{"compound": "Ti3Cu2Al2", "space_group": "I4mm, No. 107", "system": "platinum atom occupying a copper lattice site (Pt_Cu) (site 2 of 2), 10% Pt doping", "method": "DFT-PBEsol", "density of states N(E) averaged over approximately E_F ± 0.4 eV [states/eV per atom]": 0.706}
{"compound": "TiTe2", "space_group": "C2/m, No. 12", "method": "PBE+D3(BJ)", "density of states N(E) averaged over approximately E_F ± 0.4 eV [states/eV per atom]": 0.491, "orientationally averaged unscreened plasma frequency [eV]": 3.467, "ρ × λ (directional average) [10⁻¹⁶ Ω m²]": 20.86}
{"compound": "ZrMoS4", "space_group": "P-6m2", "method": "DFT (LDA)", "density of states N(E) averaged over approximately E_F ± 0.4 eV [states/eV per atom]": 0.190}
{"compound": "Zr3ScB2C4", "space_group": "Amm2, No. 38", "method": "DFT-PBEsol", "density of states N(E) averaged over approximately E_F ± 0.4 eV [states/eV per atom]": 0.268, "energy of mixing ΔE_mix (reference states: Sc2BC2 and Zr2BC2, both in space group I4/mmm) [meV/atom]": -20.05}